Simulation summary

single He atom inserted into amorphous TiN, one cell, highest saddle on the easiest endless route, nearby Ti at 1.86, 1.91, 2.22, 2.27 Å, excluding ZPE by PBEsol on rescaled r²SCAN geometries (remark: not checked against measurements; for H in metallic glasses such barriers are mostly above the measured ones; a learned potential made the glass) → apparent activation energy of He permeation per atom, gas-phase reference 3.10 eV, activation energy for diffusion 1.98 eV
4H-SiC (P6_3mc), (F_C–Al_Si) defect complex, 4H polytype, charge +1, spin 1/2, on the hexagonal site of Si and the quasi-cubic site of C, about Cs symmetry, nucleus: Al with 3 C at 1.93 to 1.95 Å and 1 F at 1.95 Å, part of the defect, 3.43 Å from the atom with the most spin by r²SCAN on HSE06 geometries (remark: this charge is never the stable one; the isotropic part lacks core polarization) → isotropic component of the aluminum-27 hyperfine interaction 8.86 MHz, ²⁷Al dipolar hyperfine coupling b (A∥ = a_iso + 2b) 2.81 MHz
the gas-phase reaction Mo(MeCp)(CO)(NO) + C6H5OH → MoH(OC6H5)(MeCp)(CO)(NO), second reactant: a molecular model of a phenolic hydroxyl; surface modeled: an oxidised carbon mask, or a resist by ωB97M-V//ωB97X-D3(BJ) → Eckart tunneling correction factor for the highest transition state at 100 °C 1, Eckart tunneling correction factor for the highest transition state at 200 °C 1, Eckart tunneling correction factor for the highest transition state at 300 °C 1, Eckart tunneling correction factor for the highest transition state at 400 °C 1
m-HfO2, (H_i–In_Hf) defect complex, charge +1, spin 1/2, about C1 symmetry, nucleus: H with 1 O at 0.97 Å and 1 Hf at 2.40 Å, part of the defect, 2.88 Å from the atom with the most spin by PBEsol on HSE06 geometries → isotropic ¹H HFCC a_iso -0.46 MHz, ¹H dipolar hyperfine coupling T (A∥ = a_iso + 2T) 1.77 MHz, atomic spin population (Voronoi partitioning) 0.000 electrons
a-In–Ga–Zn–O with cation ratio In:Ga:Zn = 4:2:3, hydroxyl's O at interstitial H (charge -1; with two electrons trapped on metals) by r²SCAN ΔSCF (remark: a learned potential made the glass; most sites may ionize in a larger cell; some sites include a lasting rearrangement of the glass; most sites are probably less stable than at charge +1) → 1σ of the O 1s CLS (N = 24 sites) 0.43 eV
amorphous In-Ga oxide (In:Ga = 2:1), O atom (bonded to 4 In; 3.81 Å from the defect) at an O vacancy holding one H (charge -1; as H on metal; the missing O was bonded to 2 In and 1 Ga; nearest metals Ga at 1.6 Å, In at 1.9 Å, In at 2.4 Å, In at 3.1 Å and Ga at 3.1 Å) by HSE06 on r²SCAN geometries (remark: such values missed their lab check; a learned potential made the glass; metals trap two of the electrons, and in HSE06 such forms are almost never as stable as charge +1) → nuclear quadrupole coupling constant C_Q of ¹⁷O 1.87 MHz
stepped Mo(110) surface with a single Bi adatom at a close-packed step by transition-state theory on RPBE with r²SCAN+rVV10's prefactor (remark: the same calculation in r2SCAN+rVV10 missed its lab check on barriers) → periphery-diffusion hopping rate per path along the foot of the step at 25 °C 710000 s⁻¹, periphery-diffusion hopping rate per path along the foot of the step at 100 °C 1.3e+07 s⁻¹, periphery-diffusion hopping rate per path along the foot of the step at 250 °C 3.4e+08 s⁻¹, periphery-diffusion hopping rate per path along the foot of the step at 400 °C 2.1e+09 s⁻¹
α-cristobalite SiO2(101) with a single-silanol density of 4.9 nm⁻², reaction O-Sn(tBu)(NMe2)2* + H2O → O-Sn(tBu)(NMe2)(OH)* + HNMe2 (co-reactant's ligand exchange; following O-H* + Sn(tBu)(NMe2)3 → O-Sn(tBu)(NMe2)2* + HNMe2; the grafted Sn is bonded to one O of the surface), 1.63 nm² surface cell by HSE06-D3(BJ)//r²SCAN+rVV10 → theoretical energy gap of the unreacted thin slab including surface states 4.94 eV, highest occupied level of the slab relative to the vacuum level before the reaction -6.05 eV, lowest unoccupied eigenvalue of the slab prior to the step (E_vac = 0) -1.11 eV, theoretical thin-slab band gap including surface states at the transition state 4.88 eV, theoretical E_gap (thin slab, incl. surface states, after reaction, any gas product removed) 4.69 eV, vacuum-aligned highest occupied eigenvalue of the slab in the final state without any gas-phase product -6.37 eV